DFT results

Compound & Method & Remark & Activation enthalpy at 298 K (from separated reactants, singlet path) [kJ/mol] \\
\hline
gas-phase protolysis SiH3N(CH3)2 + CH3CH(CH3)OH → SiH2(N(CH3)2)(OCH(CH3)2) + H2 & ωB97M-V//ωB97X-D3(BJ) & this method missed its lab check on activation energies & 106.5 \\